Relaxed structures from a DFT study of the ligand transfer F* + SiCl3(CH3) → Cl* + SiFCl2(CH3), which hands Cl to a top La atom (originally bonded to 9 F) on LaF3(0001)

They can include metastable forms and reference structures, such as a clean host or a free molecule. Learned potentials proposed many of the starting structures, and made any amorphous part.

A slab (CCl3F81H3La27Si), relaxed in r2SCAN+rVV10 with the first 24 atoms held:
116
Lattice="12.3864 0 0 6.1932 10.727 0 0 0 27.5" pbc="T T F"
F 9.851 0.834 6.003
F 6.738 0.966 6.004
F 1.99 1.778 6.003
F 3.66 4.408 6.004
F 12.938 4.535 6
F 8.18 5.353 6.004
F 9.845 7.982 6
F 6.738 8.114 6.003
F 14.376 8.937 6
F 10.323 3.577 6.57
F 16.513 7.152 6.57
F 10.322 10.725 6.57
F 0 0 7.025
F 6.193 3.575 7.03
F 12.386 7.151 7.018
La 8.314 2.275 7.205
La 4.007 2.389 7.205
La 12.455 2.486 7.204
La 14.505 5.848 7.205
La 10.198 5.968 7.205
La 6.259 6.062 7.205
La 8.312 9.424 7.204
La 16.392 9.543 7.204
La 12.455 9.638 7.205
F 8.258 0.002 8.018
F 2.066 3.574 8.017
F 8.255 7.15 8.018
F 2.282 0.906 8.412
F 5.833 1.146 8.416
F 10.463 1.527 8.413
F 8.479 4.479 8.416
F 12.031 4.726 8.41
F 4.268 5.102 8.412
F 14.664 8.057 8.411
F 5.833 8.297 8.407
F 10.464 8.67 8.41
F 8.092 2.156 9.608
F 12.668 2.361 9.605
F 4.012 2.642 9.608
F 14.289 5.728 9.607
F 6.472 5.93 9.606
F 10.205 6.213 9.61
F 8.094 9.304 9.598
F 12.666 9.509 9.607
F 16.4 9.793 9.601
F 4.13 0.001 10.36
F 10.322 3.576 10.365
F 16.513 7.153 10.358
La 6.182 1.148 10.844
La 2.11 1.212 10.833
La 10.289 1.223 10.839
La 12.374 4.726 10.842
La 4.097 4.803 10.838
La 8.304 4.784 10.845
La 6.182 8.301 10.828
La 10.294 8.373 10.84
La 14.493 8.361 10.841
F 0.003 0.003 10.943
F 12.389 7.152 10.946
F 6.194 3.575 10.96
F 8.258 0.004 11.279
F 2.067 3.577 11.283
F 8.256 7.155 11.28
F 16.589 9.263 12.049
F 8.462 9.746 12.04
F 4.203 2.099 12.062
F 12.105 2.455 12.059
F 8.469 2.59 12.065
F 10.403 5.683 12.072
F 5.915 6.039 12.059
F 14.658 6.175 12.063
F 12.11 9.609 12.062
F 10.225 0.908 13.271
F 6.498 1.253 13.284
F 1.86 1.405 13.276
F 4.03 4.472 13.266
F 12.718 4.802 13.257
F 8.046 4.992 13.27
F 10.2 8.054 13.259
F 6.475 8.429 13.25
F 14.266 8.607 13.269
F 4.136 -0.001 13.661
F 10.323 3.597 13.678
F 4.132 7.143 13.656
La 8.355 9.581 14.427
La 4.106 2.259 14.466
La 8.382 2.43 14.471
La 12.295 2.479 14.464
La 10.291 5.865 14.497
La 6.102 6.037 14.466
La 14.571 5.981 14.468
La 16.491 9.413 14.454
La 12.312 9.626 14.482
F 12.393 7.156 14.729
F 12.383 0.011 14.801
F 6.192 3.569 14.798
F 8.265 0.01 15.024
F 2.076 3.558 15.014
F 8.234 7.166 14.973
F 2.595 0.83 15.702
F 5.619 0.914 15.709
F 10.361 1.826 15.688
F 8.752 4.448 15.691
F 11.876 4.512 15.669
F 4.168 5.364 15.682
F 14.998 7.99 15.669
F 5.655 8.072 15.672
F 10.325 8.96 15.66
Cl 12.815 8.749 17.63
H 9.822 10.268 17.579
Cl 10.188 6.671 17.756
Si 11.021 8.372 18.566
C 9.911 9.831 18.572
H 8.924 9.543 18.94
H 10.327 10.576 19.254
Cl 11.498 7.863 20.485

A slab (CCl3F81H3La27Si), relaxed in r2SCAN+rVV10 with the first 24 atoms held:
116
Lattice="12.3864 0 0 6.1932 10.727 0 0 0 27.5" pbc="T T F"
F 9.851 0.834 6.003
F 6.738 0.966 6.004
F 1.99 1.778 6.003
F 3.66 4.408 6.004
F 12.938 4.535 6
F 8.18 5.353 6.004
F 9.845 7.982 6
F 6.738 8.114 6.003
F 14.376 8.937 6
F 10.323 3.577 6.57
F 16.513 7.152 6.57
F 10.322 10.725 6.57
F 0 0 7.025
F 6.193 3.575 7.03
F 12.386 7.151 7.018
La 8.314 2.275 7.205
La 4.007 2.389 7.205
La 12.455 2.486 7.204
La 14.505 5.848 7.205
La 10.198 5.968 7.205
La 6.259 6.062 7.205
La 8.312 9.424 7.204
La 16.392 9.543 7.204
La 12.455 9.638 7.205
F 8.258 0.001 8.019
F 2.065 3.574 8.017
F 8.256 7.152 8.018
F 2.284 0.904 8.411
F 5.833 1.145 8.415
F 10.461 1.525 8.412
F 8.478 4.48 8.409
F 12.031 4.723 8.411
F 4.266 5.1 8.414
F 14.666 8.057 8.412
F 5.835 8.298 8.41
F 10.461 8.674 8.41
F 8.091 2.159 9.606
F 12.668 2.353 9.607
F 4.011 2.639 9.61
F 14.285 5.728 9.606
F 6.474 5.93 9.599
F 10.206 6.216 9.603
F 8.089 9.311 9.604
F 12.666 9.505 9.607
F 16.405 9.793 9.606
F 4.13 -0.001 10.362
F 10.322 3.576 10.357
F 16.512 7.151 10.359
La 2.11 1.203 10.842
La 6.18 1.151 10.845
La 10.288 1.224 10.838
La 12.375 4.725 10.842
La 4.089 4.796 10.844
La 8.3 4.78 10.831
La 6.18 8.303 10.833
La 10.29 8.372 10.839
La 14.491 8.354 10.843
F 12.386 0.001 10.968
F 6.19 3.578 10.958
F 12.385 7.151 10.953
F 14.446 3.573 11.293
F 8.254 7.153 11.276
F 14.451 10.726 11.28
F 5.915 6.047 12.044
F 4.197 2.103 12.07
F 12.102 2.471 12.06
F 8.462 2.586 12.06
F 10.389 5.682 12.052
F 14.653 6.159 12.059
F 16.581 9.251 12.058
F 12.106 9.613 12.062
F 8.474 9.729 12.058
F 10.24 0.896 13.264
F 6.502 1.248 13.266
F 1.833 1.38 13.262
F 4.057 4.483 13.268
F 12.658 4.862 13.271
F 8.056 5.006 13.251
F 10.243 8.054 13.269
F 6.484 8.416 13.272
F 14.237 8.553 13.279
F 4.132 0.013 13.675
F 10.311 3.568 13.658
F 16.512 7.151 13.657
La 6.117 6.043 14.434
La 4.103 2.279 14.494
La 8.369 2.412 14.469
La 12.285 2.453 14.463
La 10.295 5.836 14.458
La 14.555 6.006 14.478
La 16.493 9.41 14.463
La 8.376 9.584 14.463
La 12.292 9.619 14.47
F 6.202 3.582 14.775
F 12.383 7.153 14.828
F 6.185 10.715 14.819
F 14.441 3.571 14.928
F 8.258 7.158 14.99
F 14.456 10.716 14.994
F 2.557 0.864 15.68
F 5.673 0.921 15.685
F 10.346 1.789 15.682
F 8.75 4.439 15.668
F 11.803 4.467 15.677
F 4.181 5.398 15.673
F 5.636 8.037 15.7
F 14.993 8.012 15.702
F 10.35 8.966 15.685
H 4.681 6.672 17.621
Cl 4.252 3.091 17.74
Cl 14.043 5.225 17.663
Si 3.444 4.79 18.582
C 4.583 6.226 18.61
H 5.563 5.914 18.975
H 4.181 6.971 19.3
Cl 2.964 4.25 20.492

A slab (CCl3F81H3La27Si), relaxed in r2SCAN+rVV10 with the first 24 atoms held:
116
Lattice="12.3864 0 0 6.1932 10.727 0 0 0 27.5" pbc="T T F"
F 9.851 0.834 6.003
F 6.738 0.966 6.004
F 1.99 1.778 6.003
F 3.66 4.408 6.004
F 12.938 4.535 6
F 8.18 5.353 6.004
F 9.845 7.982 6
F 6.738 8.114 6.003
F 14.376 8.937 6
F 10.323 3.577 6.57
F 16.513 7.152 6.57
F 10.322 10.725 6.57
F 0 0 7.025
F 6.193 3.575 7.03
F 12.386 7.151 7.018
La 8.314 2.275 7.205
La 4.007 2.389 7.205
La 12.455 2.486 7.204
La 14.505 5.848 7.205
La 10.198 5.968 7.205
La 6.259 6.062 7.205
La 8.312 9.424 7.204
La 16.392 9.543 7.204
La 12.455 9.638 7.205
F 8.259 0.001 8.006
F 2.065 3.574 8.005
F 8.256 7.152 8.006
F 2.27 0.895 8.416
F 5.834 1.163 8.412
F 10.476 1.519 8.417
F 8.462 4.472 8.413
F 12.03 4.74 8.414
F 4.283 5.092 8.415
F 14.653 8.048 8.412
F 5.834 8.313 8.414
F 10.475 8.665 8.412
F 8.128 2.128 9.61
F 12.677 2.394 9.611
F 3.969 2.624 9.61
F 14.322 5.697 9.604
F 6.48 5.977 9.609
F 10.159 6.2 9.606
F 8.121 9.283 9.61
F 12.675 9.553 9.603
F 16.366 9.779 9.608
F 10.323 3.578 10.392
F 16.511 7.15 10.393
F 10.324 10.725 10.394
La 6.195 1.148 10.836
La 2.107 1.214 10.842
La 10.28 1.219 10.844
F 6.192 3.577 10.825
La 12.389 4.722 10.839
La 4.087 4.787 10.838
La 8.296 4.791 10.838
F 12.385 7.15 10.81
La 6.188 8.297 10.837
La 10.279 8.362 10.836
La 14.487 8.367 10.834
F 0.001 0.002 10.857
F 2.062 3.571 11.294
F 8.254 7.157 11.287
F 14.455 10.724 11.284
F 4.266 2.133 12.073
F 12.094 2.406 12.074
F 8.411 2.636 12.077
F 10.464 5.713 12.065
F 5.901 5.969 12.071
F 14.588 6.197 12.059
F 16.642 9.281 12.067
F 12.105 9.528 12.059
F 8.422 9.78 12.073
F 6.588 1.128 13.232
F 8.113 5.139 13.247
F 10.136 0.9 13.278
F 1.903 1.507 13.283
F 3.889 4.47 13.26
F 12.724 4.743 13.278
F 10.131 8.057 13.271
F 6.543 8.33 13.271
F 14.296 8.634 13.265
F 4.14 0.015 13.676
F 10.295 3.572 13.684
F 4.137 7.147 13.66
La 4.06 2.294 14.486
La 8.354 2.37 14.497
La 12.292 2.489 14.475
La 10.258 5.847 14.468
La 14.574 5.974 14.461
La 6.141 6.067 14.473
La 16.474 9.414 14.468
La 8.391 9.56 14.474
La 12.324 9.626 14.455
F 6.186 3.584 14.59
F 0.003 0.004 14.696
F 12.384 7.145 14.68
F 14.428 3.582 15.12
F 8.263 7.176 15.113
F 14.465 10.692 15.089
F 5.722 0.993 15.61
F 2.568 0.824 15.702
F 10.381 1.788 15.7
F 8.678 4.441 15.656
F 11.798 4.523 15.694
F 4.203 5.364 15.662
F 14.941 7.974 15.681
F 5.644 8.102 15.689
F 10.404 8.949 15.682
Cl 4.592 3.018 17.693
Cl 7.789 2.02 17.781
Cl 11.527 10.536 18.388
Si 5.924 1.739 18.595
C 6.014 2.182 20.377
H 6.318 3.223 20.492
H 5.039 2.044 20.846
H 6.74 1.544 20.882

A slab (ClF80La27), relaxed in r2SCAN+rVV10 with the first 24 atoms held:
108
Lattice="12.3864 0 0 6.1932 10.727 0 0 0 27.5" pbc="T T F"
F 9.851 0.834 6.003
F 6.738 0.966 6.004
F 1.99 1.778 6.003
F 3.66 4.408 6.004
F 12.938 4.535 6
F 8.18 5.353 6.004
F 9.845 7.982 6
F 6.738 8.114 6.003
F 14.376 8.937 6
F 10.323 3.577 6.57
F 16.513 7.152 6.57
F 10.322 10.725 6.57
F 0 0 7.025
F 6.193 3.575 7.03
F 12.386 7.151 7.018
La 8.314 2.275 7.205
La 4.007 2.389 7.205
La 12.455 2.486 7.204
La 14.505 5.848 7.205
La 10.198 5.968 7.205
La 6.259 6.062 7.205
La 8.312 9.424 7.204
La 16.392 9.543 7.204
La 12.455 9.638 7.205
F 8.26 0 8.039
F 2.065 3.573 8.04
F 8.254 7.152 8.031
F 2.301 0.914 8.407
F 5.848 1.12 8.414
F 10.433 1.529 8.399
F 8.493 4.498 8.409
F 12.027 4.7 8.409
F 4.25 5.109 8.402
F 14.679 8.078 8.388
F 5.851 8.277 8.41
F 10.435 8.675 8.403
F 8.048 2.226 9.611
F 12.629 2.276 9.591
F 4.1 2.65 9.597
F 14.24 5.797 9.582
F 6.453 5.873 9.619
F 10.243 6.221 9.614
F 8.068 9.349 9.632
F 12.625 9.435 9.606
F 16.479 9.792 9.603
F 4.135 0.01 10.326
F 10.321 3.569 10.345
F 4.127 7.148 10.311
La 2.098 1.181 10.831
La 10.31 1.224 10.824
La 12.367 4.74 10.837
La 4.115 4.799 10.821
La 8.302 4.756 10.848
La 6.154 8.309 10.845
La 14.483 8.324 10.805
La 10.309 8.39 10.837
La 6.171 1.172 10.86
F 12.367 7.146 11.023
F 6.192 3.589 11.095
F 6.206 10.711 11.052
F 2.068 3.569 11.174
F 14.447 10.715 11.176
F 8.252 7.158 11.267
F 12.17 2.578 12.041
F 14.723 6.051 12.015
F 4.078 2.074 12.053
F 8.516 2.48 12.087
F 10.313 5.612 12.072
F 5.883 6.146 12.079
F 16.46 9.2 12.075
F 8.61 9.719 12.11
F 12.104 9.747 12.086
F 13.933 8.179 13.143
F 10.679 0.824 13.16
F 1.802 1.29 13.283
F 6.296 1.593 13.286
F 4.124 4.501 13.261
F 7.957 4.885 13.272
F 12.586 4.971 13.281
F 10.45 8.008 13.273
F 6.433 8.593 13.28
F 10.27 3.495 13.711
F 16.473 7.232 13.721
F 4.246 0.017 13.847
F 14.447 10.698 14.266
La 4.11 2.331 14.447
La 12.254 2.382 14.448
La 14.525 6.048 14.426
La 8.231 2.455 14.516
La 10.299 5.778 14.478
La 6.054 6.076 14.476
La 12.346 9.392 14.489
La 16.584 9.527 14.493
La 8.418 9.626 14.509
F 14.416 3.589 14.816
F 8.251 7.164 14.841
F 6.114 3.705 14.953
F 0.093 0.001 15.06
F 12.346 7.024 15.077
F 14.757 8.292 15.538
F 10.192 1.478 15.558
F 2.651 0.945 15.708
F 11.773 4.317 15.702
F 8.756 4.462 15.712
F 4.048 5.457 15.684
F 5.646 8.061 15.721
F 10.323 8.874 15.707
Cl 6.134 0.983 16.288

A slab (CCl3F81H3La27Si), relaxed in r2SCAN+rVV10 with the first 24 atoms held:
116
Lattice="12.3864 0 0 6.1932 10.727 0 0 0 27.5" pbc="T T F"
F 9.851 0.834 6.003
F 6.738 0.966 6.004
F 1.99 1.778 6.003
F 3.66 4.408 6.004
F 12.938 4.535 6
F 8.18 5.353 6.004
F 9.845 7.982 6
F 6.738 8.114 6.003
F 14.376 8.937 6
F 10.323 3.577 6.57
F 16.513 7.152 6.57
F 10.322 10.725 6.57
F 0 0 7.025
F 6.193 3.575 7.03
F 12.386 7.151 7.018
La 8.314 2.275 7.205
La 4.007 2.389 7.205
La 12.455 2.486 7.204
La 14.505 5.848 7.205
La 10.198 5.968 7.205
La 6.259 6.062 7.205
La 8.312 9.424 7.204
La 16.392 9.543 7.204
La 12.455 9.638 7.205
F 2.06 3.569 8.007
F 8.253 7.159 8.009
F 14.458 10.725 8.003
F 2.278 0.891 8.409
F 5.843 1.172 8.427
F 10.47 1.525 8.409
F 8.451 4.47 8.407
F 12.023 4.727 8.422
F 4.286 5.081 8.399
F 14.659 8.052 8.416
F 5.835 8.311 8.414
F 10.473 8.673 8.42
F 8.148 2.114 9.616
F 12.651 2.339 9.61
F 3.956 2.612 9.609
F 14.333 5.684 9.585
F 6.471 5.985 9.605
F 10.134 6.195 9.597
F 8.102 9.321 9.63
F 12.693 9.579 9.607
F 16.398 9.791 9.612
F 10.313 3.593 10.41
F 16.501 7.137 10.383
F 10.353 10.723 10.401
F 6.186 3.569 10.745
F 12.384 7.154 10.706
La 2.121 1.194 10.832
La 10.295 1.234 10.834
La 12.395 4.73 10.845
La 4.082 4.776 10.808
La 8.281 4.795 10.824
La 6.174 8.285 10.834
La 10.29 8.358 10.846
La 14.476 8.365 10.837
La 6.219 1.144 10.87
F 6.197 10.714 10.974
F 14.434 3.55 11.236
F 8.248 7.18 11.259
F 14.482 10.718 11.309
F 14.516 6.199 12.03
F 4.29 2.114 12.092
F 12.076 2.453 12.068
F 8.35 2.624 12.085
F 10.509 5.773 12.055
F 5.901 5.935 12.071
F 16.61 9.212 12.059
F 12.131 9.485 12.073
F 8.515 9.803 12.111
F 3.681 4.434 13.161
F 8.179 5.292 13.169
F 10.218 0.896 13.271
F 6.63 0.998 13.307
F 1.89 1.517 13.276
F 12.689 4.743 13.303
F 10.174 8.09 13.296
F 6.529 8.37 13.288
F 14.307 8.538 13.306
F 10.221 3.584 13.674
F 4.182 7.048 13.681
F 4.227 0.096 13.834
F 6.173 3.576 14.135
La 14.572 5.953 14.445
La 16.558 9.354 14.432
La 8.316 2.317 14.505
La 3.985 2.431 14.49
La 12.226 2.473 14.467
La 10.238 5.857 14.455
La 6.233 6.01 14.487
La 8.437 9.615 14.501
La 12.362 9.562 14.503
F 12.388 7.113 14.681
F 6.208 10.718 14.773
F 14.563 10.596 15.049
F 14.325 3.6 15.14
F 8.29 7.226 15.115
F 4.285 5.021 15.545
F 8.396 4.498 15.551
F 2.541 0.906 15.706
F 10.33 1.805 15.714
F 11.647 4.463 15.704
F 15.1 7.899 15.699
F 5.635 8.001 15.731
F 10.404 8.963 15.709
Cl 5.995 1.336 16.298
F 13.019 8.842 17.018
Cl 13.661 6.021 17.644
H 16.183 8.179 17.84
Si 13.766 8.006 18.164
H 15.471 9.701 18.428
C 15.455 8.612 18.524
H 15.724 8.36 19.55
Cl 12.56 8.234 19.786

A slab (CCl3F81H3La27Si), relaxed in r2SCAN+rVV10 with the first 24 atoms held:
116
Lattice="12.3864 0 0 6.1932 10.727 0 0 0 27.5" pbc="T T F"
F 9.851 0.834 6.003
F 6.738 0.966 6.004
F 1.99 1.778 6.003
F 3.66 4.408 6.004
F 12.938 4.535 6
F 8.18 5.353 6.004
F 9.845 7.982 6
F 6.738 8.114 6.003
F 14.376 8.937 6
F 10.323 3.577 6.57
F 16.513 7.152 6.57
F 10.322 10.725 6.57
F 0 0 7.025
F 6.193 3.575 7.03
F 12.386 7.151 7.018
La 8.314 2.275 7.205
La 4.007 2.389 7.205
La 12.455 2.486 7.204
La 14.505 5.848 7.205
La 10.198 5.968 7.205
La 6.259 6.062 7.205
La 8.312 9.424 7.204
La 16.392 9.543 7.204
La 12.455 9.638 7.205
F 14.445 3.568 8.009
F 8.255 7.159 8.011
F 14.459 10.724 8.004
F 2.28 0.894 8.407
F 5.845 1.169 8.423
F 10.468 1.522 8.412
F 8.452 4.473 8.407
F 12.022 4.723 8.417
F 4.283 5.082 8.396
F 14.662 8.056 8.418
F 5.834 8.312 8.416
F 10.47 8.673 8.422
F 8.144 2.115 9.617
F 12.65 2.334 9.611
F 3.964 2.613 9.605
F 14.324 5.688 9.577
F 6.468 5.98 9.605
F 10.147 6.199 9.596
F 8.093 9.328 9.632
F 12.695 9.573 9.606
F 16.4 9.792 9.624
F 10.309 3.592 10.403
F 16.501 7.143 10.377
F 10.351 10.721 10.391
F 12.389 7.157 10.748
La 2.121 1.192 10.834
La 10.294 1.235 10.846
F 6.188 3.57 10.769
La 12.39 4.73 10.836
La 4.084 4.779 10.8
La 8.282 4.799 10.825
La 6.167 8.291 10.845
La 10.291 8.36 10.848
La 14.482 8.373 10.841
La 6.214 1.146 10.869
F 6.196 10.718 11.001
F 14.433 3.552 11.233
F 8.247 7.184 11.259
F 14.479 10.722 11.326
F 10.49 5.771 12.049
F 14.546 6.181 12.006
F 4.266 2.109 12.082
F 12.077 2.474 12.068
F 8.362 2.618 12.086
F 5.903 5.948 12.069
F 16.595 9.211 12.087
F 12.133 9.511 12.066
F 8.531 9.794 12.116
F 3.709 4.439 13.152
F 8.175 5.276 13.171
F 10.252 0.9 13.281
F 6.579 1.04 13.302
F 1.873 1.501 13.275
F 12.666 4.78 13.293
F 10.227 8.096 13.312
F 6.537 8.384 13.288
F 14.27 8.467 13.315
F 10.227 3.585 13.681
F 4.194 7.064 13.68
F 4.208 0.098 13.831
F 6.171 3.591 14.156
La 14.572 5.962 14.397
La 8.308 2.323 14.503
La 3.989 2.431 14.48
La 12.223 2.469 14.469
La 10.25 5.851 14.455
La 6.236 6.016 14.486
La 16.554 9.35 14.485
La 8.425 9.622 14.51
La 12.335 9.555 14.49
F 12.388 7.106 14.771
F 6.202 10.718 14.805
F 14.527 10.595 14.941
F 14.329 3.611 15.105
F 8.307 7.226 15.097
F 4.267 5.047 15.544
F 8.412 4.502 15.556
F 2.535 0.923 15.706
F 10.319 1.822 15.713
F 11.681 4.474 15.714
F 15.102 7.832 15.721
F 5.671 7.997 15.726
F 10.391 8.994 15.73
Cl 5.997 1.345 16.293
F 13.138 9.038 17.017
Cl 15.817 10.107 17.768
H 15.395 6.837 17.922
Si 14.197 8.94 18.219
H 13.741 6.577 18.531
C 14.632 7.205 18.607
H 15.006 7.139 19.629
Cl 13.247 9.823 19.782
